First-principles data

formula, case, theory, net atomic charge of zinc in the Hirshfeld scheme [e], Hirshfeld charge on each allyl ligand [e], net Hirshfeld spin population at the Zn site, Hirshfeld spin population on each allyl ligand
gaseous Zn(allyl)2⁻, "doublet, anion of: bis(allyl)zinc", ωB97X-D3(BJ), 0.03, -0.51, 0.70, 0.15